DFT results

Compound & Symmetry & System & Method & Remark & ρ_film (5 nm, 295 K) [μΩ-cm] & ρ_film (10 nm, 295 K) [μΩ-cm] & ρ_film (20 nm, 295 K) [μΩ-cm] \\
\hline
WAlB & Cmcm & (101) top surface, current in that plane and perpendicular to [10-1], single crystal with fully diffuse surfaces & r2SCAN + a Boltzmann size-effect model & not checked against measurements; its bulk resistivity comes from a calculation that missed its lab check & 121 & 90.6 & 73.6 \\